| crystal | system | functional | result |
|---|---|---|---|
| [Cu(NCS)(H$_{2}$O)$_{3}$] in water | distorted tetrahedral, singlet, ligand bound by 1 N; ligand, in any protonation state: thiocyanate | ωB97M-V/SMD//B3LYP-D4 with no outer waters | Cu IAO atomic charge 0.73 e; intrinsic atomic orbital (IAO) charge of the NCS ligand -0.88 e; mean IAO charge of the aqua ligands 0.05 e; maximum hydrogen IAO charge 0.426 e |
| [Cu(OH)(H2O)5]⁺ dissolved in water | octahedral, doublet | ωB97M-V/SMD//B3LYP-D4 with no outer waters | Cu IAO atomic charge 1.43 e; mean IAO charge of the aqua ligands 0.06 e; q$_{IAO}$(OH ligand) -0.75 e; maximum hydrogen IAO charge 0.438 e; spin population at the Cu center 0.77 |